Computed values

Ti5Si3 (P63/mcm), Ni migration by the interstitial mechanism
functional: r²SCAN
Ni magnetic moment in the lowest-energy configuration: 0.0 μB
ΔV_rel (ground state): 10.7 Å^3
shortest Ni-Ti distance in the lowest-energy state: 2.17 Å

ZrB2 (P6/mmm), interstitial nickel diffusion
functional: r²SCAN
Ni magnetic moment in the lowest-energy configuration: 0.0 μB
ΔV_rel (ground state): 20.4 Å^3
shortest Ni-B distance in the lowest-energy state: 1.95 Å